Cd1 Ge2 Li4 Pd1 [R3m, no. 160] was studied in r2SCAN, where its formation energy from the elements equals -0.43 eV/atom.